Calculated properties

Task: estimate the transition-state theory on HSE06-D3(BJ)//r2SCAN+rVV10 result for the reaction [C4H9O3P]H* + MoCl5 → [C4H9O3P]MoCl4* + HCl at a full inhibitor layer of butylphosphonic acid (bound by BuPO3H2 + OH* → PC4H10O3* + H2O; 0.7 per nm²) on methyl-functionalized amorphous SiO2 (model of SiOCH) with 2.8 Si-CH3/nm² and 1.4 OH/nm² (surface cell area 1.45 nm², p = 10 Pa) (remark: not checked against measurements; one patch of a glass that a learned potential made; the slab may have a lower form; with estimated vibrations).
Answer: Arrhenius Ea of the reaction from the adsorbed state at 400 °C 0.86 eV, log10 of the first-order rate constant for reaction of the adsorbed species, in s⁻¹, at 400 °C 6.7 and log10 of the fraction of impinging molecules that react at 400 °C -0.7